DFT results

Calculations on BH₂N(C(CH₃)(NCH₃))(CH₃)* → BHN(C(CH₃)(NCH₃))(CH₃)* + H* on the Ru(101̄5) surface with harmonic transition-state theory on r2SCAN+rVV10//rev-vdW-DF2 (remark: the same calculation in rev-vdW-DF2 missed its lab check on barriers; a lower, chelated state may have been missed) yield a log10 of the forward rate constant in s⁻¹ (200 °C) of 12.3, a log10 of the forward rate constant in s⁻¹ (300 °C) of 12.5 and a log10 of the forward rate constant in s⁻¹ (400 °C) of 12.6.

Calculations on IrO(CH₂CHCH₂)* → Ir(CH₂CHCH₂)* + O* on Ir(100) with harmonic transition-state theory on r2SCAN+rVV10//rev-vdW-DF2 (remark: the same calculation in rev-vdW-DF2 missed its lab check on barriers) yield a log10 of the forward rate constant in s⁻¹ (200 °C) of 5.1, a log10 of the forward rate constant in s⁻¹ (300 °C) of 6.4, a log10 of the forward rate constant in s⁻¹ (400 °C) of 7.4 and a log10 of the backward rate constant in s⁻¹ (300 °C, per site at unit coverages) of 5.5.